When a nearest-neighbor B_{Si}–Ge_{Si} pair in quartz (silica) [P3221] (charge 0, spin 1/2, about C1 symmetry, nucleus: Si with 4 O at 1.61 to 1.62 Å, 3.92 Å from the atom with the most spin) is calculated with r2SCAN on HSE06 geometries (remark: the isotropic part lacks core polarization), the Fermi-contact hyperfine coupling a for silicon-29 is 1.03 MHz and the anisotropic ²⁹Si hyperfine constant b (A∥ = a + 2b) is -0.24 MHz.